Simulation summary

formula; symmetry; system; theory; remark; result
barium titanium oxide (BaTi4O9); #59; V_O center, 4e site (0.25, 0.6, 0.94); r²SCAN with HSE06 band edges; further charges may be stable; "(+2/+1) CTL above the VBM 3.64 eV; (+2/+1) CTL below the CBM 0.79 eV"
La2YMg6 intermetallic; #191; (11-20) face, Mg (out of 3 Mg) termination above 2 Mg (out of 3 Mg) and La2Y; DFT-r2SCAN; -; average surface stress (fxx + fyy)/2 (positive in tension) 0.6 N/m
LiB6C; #38; (1 2 0) face, LiB termination above 2 B; DFT-r2SCAN; -; surface energy σ 3.17 J m-2
Cu4SiP8; #88; O_P center, Wyckoff site 16f, x = 0.09, y = 0.14, z = 0.37, optimal growth conditions for forming this defect; r²SCAN with HSE06 band edges; -; "E_f(q = +1, EF = E_VBM) 2.21 eV; E_f(q = 0, EF = E_VBM) 3.79 eV; E_f(q = -1, EF = E_VBM) 4.21 eV"
Hg3Se2Cl2; #199; H_i center, optimal growth conditions for forming the defect; r²SCAN+rVV10 with HSE06 band edges; -; "E_f(q = +1, EF = E_VBM) -0.54 eV; E_f(q = 0, EF = E_VBM) 2.18 eV; E_f(q = -1, EF = E_VBM) 4.19 eV"
Mg5(BO3)3F; Pnma; interstitial F, in the growth that favours it most; r²SCAN with HSE06 band edges; -; "E_f(q = +1, EF = E_VBM) 3.16 eV; E_f(q = 0, EF = E_VBM) 3.50 eV; E_f(q = -1, EF = E_VBM) 5.50 eV"
SnSe2O6; #14; neutral V_Se center, selenium-rich environment; DFT-r2SCAN; -; E_form 5.63 eV
lutetium tantalum oxide (LuTaO4); #88; Ta_Lu center; r²SCAN with HSE06 band edges; further charges may be stable; "ZPL position for hole capture by a center of charge +1 4.43 eV; lattice relaxation energy for hole capture by the +1 charge state 0.81 eV; mean phonon energy of the q → q + 1 hole-capture transition with q = +1 83 meV; lower limit on the Huang–Rhys factor for hole capture by a center of charge +1 9.8; classical activation energy for non-radiative capture of a hole by the defect with charge +1 4.03 eV; PL peak position for radiative hole capture by the +1 charge state 3.62 eV"
barium molybdenum oxide (Ba6Mo3O14); #143; -; r²SCAN+U; -; volume 18.3 A^3/atom
calcium manganese fluoride (Ca4MnF10); #166; (0001) face, F termination above Ca, F, F, Ca, F and F; r²SCAN+U; -; shift of the outer F atoms toward the vacuum, relative to the slab midplane 0.01 Å
4H-SiC; -; P_Si center, 2a site at x = 0, y = 0, z = 0, growth conditions giving the lowest defect formation energy; r²SCAN with HSE06 band edges; further charges may be stable; "E_f(q = +1, EF = E_VBM) -1.39 eV; E_f(q = 0, EF = E_VBM) 1.71 eV"
lead samarium aluminum oxide (Pb2SmAl3O8); #224; V_O center, Wyck. 8e, frac. coords 0.14 0.14 0.14, defect's lowest-energy growth limit; r²SCAN with HSE06 band edges; The perfect crystal gains by a distortion that a defect or a carrier set off in another calculation, so it is probably unstable at 0 K, and these numbers are for the undistorted form; formation energy ΔEf with the Fermi level at the center of the bandgap 1.37 eV
barium gold sulfide (BaAu2S2); #141; (0 0 1) face, half a plane of BaS2 termination above 2 Au, from the bulk band edges; r²SCAN+rVV10; -; ionization potential 4.79 eV
ZnO; -; Ga migration by the vacancy mechanism, wurtzite, on Zn's site, paired with a vacancy of Zn, charge -1; DFT-r2SCAN; this method missed its lab check; migration energy within the (0 0 1) plane 1.45 eV
ordered Mg0.6Hg0.4Se; #119; (1 0 0) face, Mg3Hg2Se5 termination above Mg3Hg2Se5; r²SCAN+rVV10; -; "filled surface-state position with respect to the VB maximum 0.11 eV; average surface stress (fxx + fyy)/2 (positive in tension) 0.2 N/m"
Nb2P4O15; #4; S_O center, crystallographic site 2a located at 0.16, 0.21, 0.32; r²SCAN with HSE06 band edges; further charges may be stable; "unpaired electron number in the q = +4 state 2; unpaired electron number in the q = +3 state 1; unpaired electron number in the q = +2 state 0.00; unpaired electron number in the q = 0 state 0.00"
BaAgTeF; P4/nmm; Te vacancy, in the growth that favours it most; r²SCAN+rVV10 with HSE06 band edges; -; E_f(q = -4, EF = E_VBM) 11.86 eV
HgCu2SiTe3Se; #8; (1 1 0) face, half a plane of Hg termination above Te, Cu and Te, from the bulk band edges; r²SCAN+rVV10; -; conduction band minimum below the vacuum level 4.51 eV
Co3Pt5 intermetallic; #123; (1 0 0) face, CoPt3 termination above Co2Pt2; DFT-r2SCAN; -; workfunction 4.73 eV
Sn3Se4; R-3m; (01-111) surface, ending in Se over Sn; r²SCAN+rVV10; -; surface energy σ 0.35 J m-2
orthorhombic Y2Mo3O12; Pbcn; (010) surface, ending in 2 O over 2 O, Mo and 2 Mo, from the bulk band edges; DFT-r2SCAN; -; ionization potential 9.76 eV
Ca4SbAsO; I4mm; (110) surface, ending in half a plane of Ca over Ca2SbAsO, from the bulk band edges; DFT-r2SCAN; -; conduction band minimum below the vacuum level 1.12 eV
α-Al2O3; R-3c; C on Al's site next to a vacancy of O; DFT-r2SCAN; "C_Al–v_O(-4) can rearrange into a lower defect; C_Al–v_O(-4) may not be converged; C_Al–v_O can rearrange into a lower defect; the host may rearrange around C_Al–v_O(-4); the host may rearrange around C_Al(-3)"; E_bind for (C_Al–V_O)⁻⁴ formed from C_Al⁻³ + V_O⁻¹ (positive if bound) 2.07 eV
yttrium bismuth oxide (Y2BiO2); #139; dilute-limit Co incorporation; DFT-r2SCAN; it replaces Bi; "enthalpy of solution at saturation 2.28 eV; volume change ΔV 8.3 Å³ per solute atom; magnetic moment of the solute atom 2.0 μB"